{"compound": "TiN (100), bare", "system": "reaction Hf(MeCp)2Me2 → Hf(MeCp)2Me* + Me* (Hf(MeCp)2Me2 = dimethylbis(methylcyclopentadienyl)hafnium), supercell area 1.78 nm², p_gas = 10 Pa", "method": "transition-state theory on optB88-vdW//r²SCAN+rVV10", "remark": "r2SCAN+rVV10 missed its lab check on sticking probabilities; from a constrained structure, not a true saddle; its electronic state is in doubt; with estimated vibrations", "decadic logarithm of the rate coefficient in s⁻¹ for reaction out of the adsorbed state at 250 °C": 1.0}
{"compound": "Ru(0001) (clean surface)", "system": "reaction [C3H4F3S]* + Ru(EtCp)2 → EtCp* + [C3H4F3S]Ru(EtCp) (Ru(EtCp)2 = bis(ethylcyclopentadienyl)ruthenium) at a full inhibitor layer of CF3C2H4SH (bound by CF3C2H4SH → C3H4SF3* + ½ H2; 5.7 per nm²), supercell area 1.57 nm², p_gas = 10 Pa", "method": "transition-state theory on optB88-vdW//r²SCAN+rVV10", "remark": "not checked against measurements; an inhibitor lifts off the surface, over an unknown barrier; from a constrained structure, not a true saddle; includes a rearrangement of the surface; its electronic state is in doubt; the top may be a constrained point on the way into the layer; with estimated vibrations", "decadic logarithm of the rate coefficient in s⁻¹ for reaction out of the adsorbed state at 250 °C": -55.4}
{"compound": "O-MoO2Br*-bearing amorphous WO3 surface (4.1 OH per nm², representing native WOx) formed by O-H* + MoO2Br2 → O-MoO2Br* + HBr", "system": "reaction MoO2Br* + H2 → MoHOBr(OH)*, slab cell with a surface area of 1.46 nm²", "method": "r²SCAN+rVV10", "remark": "one patch of a glass that a learned potential made", "TS imaginary frequency (lower bound) [cm⁻¹]": 1556}
{"compound": "amorphous HfO2 with 6.7 OH per 100 Å² of surface", "system": "Ge2H6 adsorbed, slab cell with a surface area of 1.19 nm²", "method": "HSE06-D3(BJ)//r²SCAN+rVV10", "remark": "not checked against measurements; one patch of a glass that a learned potential made", "E_ads of the molecule (negative = bound) [eV]": -0.82}
{"compound": "W(110), with half a layer of O in threefold hollows (2×1)", "system": "reaction MoO2Cl2 → MoO2Cl* + Cl* at a full inhibitor layer of aniline (bound by aniline → C6H6N* + ½ H2; 3.5 per nm²), less one molecule per cell,, 1.70 nm² cell, gas at 10 Pa", "method": "transition-state theory on rev-vdW-DF2//r²SCAN+rVV10", "remark": "not checked against measurements; an unconfirmed saddle; with estimated vibrations", "decadic logarithm of the rate coefficient in s⁻¹ for reaction out of the adsorbed state at 400 °C": 9.4}
{"compound": "amorphous Al2O3 with 7.2 OH per 100 Å² of surface", "system": "reaction MoCl5 → MoCl4* + Cl* at a full inhibitor layer of 1,2-ethanedithiol (bound by ethanedithiol + OH* → C2H5S2* + H2O; 2.7 per nm²), slab cell with a surface area of 1.11 nm²", "method": "rev-vdW-DF2//r²SCAN+rVV10", "remark": "not checked against measurements; one patch of a glass that a learned potential made; the slab has a lower form", "energy of the adsorbed products relative to the separated reactants [eV]": -0.29}
{"compound": "Cu(111) (clean surface)", "system": "reaction [C4H9S]* + TiI4 → I* + [C4H9S]TiI3 at a full inhibitor layer of butanethiol (bound by BuSH → C4H9S* + ½ H2; 6.1 per nm²), less one molecule per cell,, slab cell with a surface area of 1.48 nm²", "method": "r²SCAN+rVV10", "remark": "not checked against measurements; from a constrained structure, not a true saddle; the top may be a constrained point on the way into the layer", "E_TS − E(separated reactants) [eV]": 0.61}
{"compound": "m-ZrO2(-111) hydroxylated with 4.5 bridging OH nm⁻²", "system": "reaction [C4H9S]* + MoO2Cl2 → Cl* + [C4H9S]MoO2Cl* at a full inhibitor layer of butanethiol (bound by BuSH + OH* → C4H9S* + H2O; 3.0 per nm²), supercell area 1.33 nm², p_gas = 10 Pa", "method": "transition-state theory on ωB97M-V//r²SCAN+rVV10", "remark": "not checked against measurements; from a constrained structure, not a true saddle; in the adsorbed product the ligand only bridges to the surface; no saddle was found; the product can fall back, so it assumes a further step that takes 1 s; with estimated vibrations", "log10 of the net rate per site in s⁻¹ at 250 °C, for this reaction in the absence of competing ones": 1.5, "log10 of the net rate per site in s⁻¹ at 400 °C, for this reaction in the absence of competing ones": 1.2, "log10 of the net rate per site in s⁻¹ at 550 °C, for this reaction in the absence of competing ones": -0.7}
{"compound": "amorphous Si3N4 with 4.3 NH2 and 4.3 NH per nm², carrying the product of CoCp(CO)2 → Co(C5H5)(CO)* + CO", "system": "reaction Co(C5H5)(CO)* + H2 → Co(C5H5)(CO)(H2) (which leaves the surface, with the co-reactant's H-H bond parted), slab cell with a surface area of 1.16 nm²", "method": "HSE06-D3(BJ)//r²SCAN+rVV10", "remark": "not checked against measurements; a structure isn't fully relaxed; its edge-sharing tetrahedra may be unusually reactive; one patch of a glass that a learned potential made; the precursor's own reaction is doubtful; the slab has a lower form", "energy of the adsorbed products relative to the separated reactants [eV]": -0.09, "E(separated products) − E(separated reactants) [eV]": 0.53, "ΔE_des (gaseous product) [eV]": 0.62}
{"compound": "bare Co(0001)", "system": "reaction Ru(chd)(CO)3 → Ru(CO)3* + chd* (Ru(chd)(CO)3 = tricarbonyl(1,3-cyclohexadiene)ruthenium), 0.84 nm² cell", "method": "optB88-vdW//r²SCAN+rVV10", "remark": "r2SCAN+rVV10 missed its lab check on barriers; from a constrained structure, not a true saddle", "activation energy from the adsorbed state [eV]": 0.89, "E_TS − E(separated reactants) [eV]": -1.53}
{"compound": "Si(100)-(2×1), with one NH2 and one H on each dimer, and every NH2 on the same side of the row", "system": "tetrakis(dimethylamido)hafnium adsorbed on a full inhibitor layer of butanethiol (bound by BuSH + NH2* → C4H9S* + NH3; 3.4 per nm²), 1.18 nm² cell", "method": "r²SCAN+rVV10", "remark": "not checked against measurements", "E_ads of the molecule (negative = bound) [eV]": -0.66}
{"compound": "clean c-TaN(100), distorted", "system": "reaction HfCp2Cl2 → Hf(C5H5)2Cl* + Cl* (HfCp2Cl2 = dichlorobis(cyclopentadienyl)hafnium), supercell area 1.54 nm², p_gas = 10 Pa", "method": "transition-state theory on r²SCAN+rVV10", "remark": "this method missed its lab check on sticking probabilities; a structure isn't fully relaxed; its electronic state is in doubt; the ideal slab's distortion is peculiar to this cell; the product can fall back, so it assumes a further step that takes 1 s", "log10 of the net rate per site in s⁻¹ at 150 °C, for this reaction in the absence of competing ones": 3.0, "log10 of the net rate per site in s⁻¹ at 250 °C, for this reaction in the absence of competing ones": 2.4, "log10 of the net rate per site in s⁻¹ at 350 °C, for this reaction in the absence of competing ones": 2.1, "log10 of the net rate per site in s⁻¹ at 450 °C, for this reaction in the absence of competing ones": 1.8}